DFT results

According to transition-state theory on rev-vdW-DF2//r²SCAN+rVV10, the reaction O-Zr(NMe2)3* → O-ZrH(NMe2)2* + MeN=CH2 (β-hydride elimination; following O-H* + Zr(NMe2)4 → O-Zr(NMe2)3* + HNMe2; the grafted Zr is bonded to one O and one OH of the surface) on SiO2(101) surface (α-cristobalite) bearing 4.9 OH/nm² as single silanols (A = 1.63 nm² per surface cell) (remark: not checked against measurements; the products lie above the transition state) has a log10 of the rate constant of crossing the barrier in s⁻¹ (100 °C) of -7.8, a log10 of the rate constant of crossing the barrier in s⁻¹ (200 °C) of -3.6, a log10 of the rate constant of crossing the barrier in s⁻¹ (300 °C) of -0.8 and a log10 of the rate constant of crossing the barrier in s⁻¹ (400 °C) of 1.1.

According to transition-state theory on ωB97M-V//r²SCAN+rVV10, the reaction O-H* + O-MoO2Cl* → (O)2MoO2* + HCl (later ligand exchange; following O-H* + MoO2Cl2 → O-MoO2Cl* + HCl; the grafted Mo is bonded to one O of the surface) on Si(100)-(2×1) with 0.5 ML OH and 0.5 ML H, one of each per dimer, every OH on the same side of the dimer row (A = 1.18 nm² per surface cell) (remark: r2SCAN+rVV10 missed its lab check on barriers) has a log10 of the rate constant of crossing the barrier in s⁻¹ (100 °C) of 0.9, a log10 of the rate constant of crossing the barrier in s⁻¹ (200 °C) of 3.2, a log10 of the rate constant of crossing the barrier in s⁻¹ (300 °C) of 4.7 and a log10 of the rate constant of crossing the barrier in s⁻¹ (400 °C) of 5.8.

According to transition-state theory on RPBE//r²SCAN+rVV10, the reaction Si (adatom) + Ge (top layer) → Si (top layer) + Ge (adatom) (an adatom's exchange into the top layer) on clean (001) surface of germanium with 2×1 periodicity (A = 2.56 nm² per surface cell) (remark: not checked against measurements) has a log10 of the rate constant of crossing the barrier in s⁻¹ (300 °C) of 7.0, a log10 of the rate constant of crossing the barrier in s⁻¹ (400 °C) of 7.9 and a log10 of the rate constant of crossing the barrier in s⁻¹ (500 °C) of 8.6.